DFT results

We ran HSE06 on r2SCAN geometries on an O atom (bonded to 2 In, 1 Ga and 1 Zn; 3.26 Å from the defect) at an O vacancy (charge +2; the missing O was bonded to 1 In, 1 Ga and 1 Zn; nearest metals Zn at 2.0 Å, In at 2.3 Å, Ga at 2.9 Å, Zn at 3.2 Å and Ga at 3.3 Å) in amorphous InGaZnO4 of low density (4.75 g/cm³) (remark: such values missed their lab check; a learned potential made the glass; the sign means little, as η is near 1) and found that its NQCC C_Q for ¹⁷O is 1.60 MHz.